First-principles data

tetragonal Al2NbTi (P4/mmm), 1/1 superlattice / HSE / DOS within ~0.4 eV of EF 0.452 states/eV per atom / Voigt–Reuss–Hill shear modulus 81.13 GPa / Young's modulus (Voigt–Reuss–Hill average) 203.6 GPa / elastic stiffness coefficient c11 293.8 GPa / elastic stiffness coefficient c12 49.99 GPa / elastic stiffness coefficient c13 84.32 GPa
TaNbCo6 (P4/mmm), 1 + 1 superlattice / r²SCAN / crystal density 11.15 g cm⁻³ / mean nearest-neighbour distance 2.546 Å / a-axis lattice constant 3.601 Å / lattice parameter c 7.203 Å / mean separation ⟨d⟩ between tantalum and its 12 closest neighbors 2.547 Å / mean separation ⟨d⟩ between niobium and its 12 closest neighbors 2.546 Å
tetragonal Pd2Ni2GeSi (P4/mmm), 2/2 superlattice / r²SCAN / E_f -0.39 eV per atom
tetragonal PtPdYb2Sb2 (P-4m2), 1/1 superlattice / SevenNet-l3i5 (machine-learned potential) / Voigt–Reuss–Hill shear modulus 25.50 GPa / Young's modulus (Voigt–Reuss–Hill average) 68.68 GPa / νH 0.346 / longitudinal wave velocity of the polycrystalline aggregate 3.267 km/s / shear sound speed (polycrystalline) 1.583 km/s / θD from elastic constants 183.0 K
Sc2Fe2CoAl (C2/m) / PET-OMat-S (machine-learned potential) / E_f -0.36 eV per atom
FeCoNiPt (Pm), 2 + 2 superlattice / GGA-PBEsol / DOS within ~0.4 eV of EF 0.902 states/eV per atom / spin polarisation in the vicinity of the Fermi level -39.70 % / maximum local spin moment 2.910 Bohr magnetons
orthorhombic Al2Pt2NiTi (Amm2) / r²SCAN / E_f -0.80 eV per atom
orthorhombic AuAg (Pbcm), 2/2 superlattice / r²SCAN / atomic volume 17.5 Å3/atom